Computed values

amorphous indium zinc oxide with an atomic In:Zn ratio of 1:1, Zn atom (bonded to 4 O at 1.98 to 2.08 Å), defect-free, quenched sample 5 | LAK on r²SCAN geometries (remark: such values missed their lab check; a learned potential made the glass; the sign means little, as η is near 1) | zinc-67 quadrupolar coupling C_Q: 16.1 MHz
amorphous In-Ga-Zn oxide (In:Ga:Zn = 3:2:1), In atom (with a share of the trapped electrons; neighbours O at 2.15, 2.21, 2.28 and 2.58 Å; nearest metal In at 2.79 Å; 4.69 Å from the defect) at interstitial H (charge -1; as a hydroxyl; nearest metals Ga at 2.4 Å, In at 2.8 Å, In at 3.0 Å, In at 3.2 Å and Ga at 3.2 Å) | HSE06 ΔSCF on r²SCAN geometries (remark: not checked against measurements; a learned potential made the glass; it may ionize in a larger cell; metals trap two of the electrons, and in HSE06 such forms are almost never as stable as charge +1; includes a lasting rearrangement of the glass; without the cell's charged background, about 0.2 eV higher per unit of positive charge) | In 3d core-level binding energy shift relative to the In average in the defect-free film: -0.10 eV
surface-fluorinated monoclinic HfO2(-111) (F coverage: 18.3 atoms/nm²), reaction Hf* + 4 F* + DME(g) → Hf vacancy + HfF4(DME)(g) (DME = 1,2-dimethoxyethane) at a top Hf atom (originally bonded to 6 F; already out on the surface, 6.3 Å from its lattice site), in a rebuilt form of the surface, 1.31 nm² cell | RPBE//r²SCAN+rVV10 (remark: not checked against measurements; the surface has many rebuilt forms, and lower ones may exist; the surface is metastable, as it has a lower form) | overall reaction energy per atom removed: 0.41 eV
2H-MoS2 [P63/mmc], C on S's site next to Ti on Mo's site, 2H polytype, at the measured lattice, charge 0, Cs symmetry | RPBE | average distance between the defect C atom and 2 neighboring Mo atoms: 1.993 angstrom
LaCl3 surface with (10-10) orientation, reaction La(THF)* + THF(g) → La(THF)2* at a top La atom (originally bonded to 8 Cl), 1.96 nm² cell | HSE06-D3(BJ)//r²SCAN+rVV10 (remark: not checked against measurements; a state may be metastable) | reaction energy of the ligand's uptake: -0.50 eV
single Cu adatom on Al(111) with Mg in a quarter of its top layer | r²SCAN+rVV10 (remark: this method missed its lab check on metal adatoms; the added element's arrangement is assumed) | adatom binding energy relative to the free atom (negative = bound): -3.275 eV
reaction Co(CH3N(CH3)CH2CHN(CH3)CH3)Cl* → CoCl* + CH3N(CH3)CH2CHN(CH3)CH3* on Co(0001) | harmonic transition-state theory on rev-vdW-DF2 (remark: this method missed its lab check on barriers; an earlier saddle may be higher) | log₁₀ of the forward rate constant kf (s⁻¹) at 200 °C: 5.3 | log₁₀ of the forward rate constant kf (s⁻¹) at 300 °C: 6.7 | log₁₀ of the forward rate constant kf (s⁻¹) at 400 °C: 7.7
reaction AlH2(Me-amd)* → AlH2* + Me-amd* on Al-terminated NiAl(100), Me-amd: N,N'-dimethylacetamidinate | optB88-vdW//rev-vdW-DF2 (remark: the same calculation in rev-vdW-DF2 missed its lab check; the barrier may be far too high, as the path may not begin at the reactant's lowest pose) | activation energy from the adsorbed reactant: 0.86 eV | transition-state energy referenced to the vapor-phase reactant: -2.91 eV
amorphous In-Ga oxide (In:Ga = 2:1), H on metal at interstitial H (charge -1) | LAK on r²SCAN geometries (remark: such values missed their lab check, which had only other elements; a learned potential made the glass; some sites aren't minima in HSE06; some sites include a lasting rearrangement of the glass; most sites probably have a lower form) | ²H NQCC magnitude abs(C_Q), averaged over the 14 sites where it is bonded to 2 In: 0.056 MHz | ²H NQCC magnitude abs(C_Q), averaged over the 3 sites where it is bonded to 3 In: 0.044 MHz | average absolute quadrupolar coupling constant C_Q of H-2, 8 sites bonded to 1 In and 1 Ga: 0.069 MHz
clean TiN(100) slab, C atom (in C9H21O3Ti; bonded to 3 H and C; one of 6 alike) of the adsorbed product of the step Ti(OiPr)4 → Ti(OiPr)3* + OiPr*, coverage 0.86 per nm² | r²SCAN+rVV10 (remark: not fully relaxed in its magnetic state; the product may have lower forms) | bonded C–H distance: 1.09 angstrom | bonded C–C distance: 1.52 angstrom | height relative to the topmost heavy atom of the surface before adsorption: 3.4 angstrom
SiH2Cl2* decomposition to SiH2Cl* + Cl* over Co/Si-terminated CoSi(100) with 13.7 atoms/nm² of predeposited silicon, 1.17 nm² cell | RPBE//rev-vdW-DF2 (remark: not checked against measurements) | reaction energy for separately adsorbed reactants and products: -1.29 eV
BaF2 surface with (111) orientation, reaction Ba* + 2 F* + 2 SiH4(g) → Ba vacancy + BaH2(g) + 2 SiH3F(g) at a top Ba atom (originally bonded to 7 F), 1.48 nm² cell | r²SCAN+rVV10 (remark: this method missed its lab check on which materials etch) | overall reaction energy per atom removed: 8.54 eV